Simulation summary

| Crystal | Symmetry | System | Theory | Remark | Workfunction [eV] |
|---|---|---|---|---|---|
| MnS5F | P1, No. 1 | freestanding sheet, 1 monolayer | DFT-HSE06 | doubtful | 5.85 |